Computed values

compound	symmetry	method	result
monoclinic WCrBaO₆	C2	r2SCAN+U	effective density of states at the valence band edge at 300 K 5.6e+20 per cm³; splitting between the top valence band and the next same-spin band 0.20 eV; energy separation between the spin-up and spin-down valence-band maxima 0.78 eV
ZnFeF5·2H2O	Imma	r2SCAN+U shifted to the HSE06 gap	direct absorption onset at α = 1 μm⁻¹ 4.87 eV; computed offset of the absorption onset above the band gap 0.14 eV; direct absorption onset at α = 10 μm⁻¹ 5.48 eV; α at 589 nm (direct transitions only) 0.00 per μm; ideal solar conversion efficiency of a 0.5 micron thick PV cell without phonon-assisted absorption 0.0 %
tetragonal CuPd₃Mg₂	P4/mmm	r²SCAN	V/N 14.8 Å3/atom
monoclinic CsFeBP₂O₉H	P2₁/c	r2SCAN+U	size of the B NMR quadrupolar coupling CQ 0.197 MHz; highest NQR transition frequency for B 0.103 MHz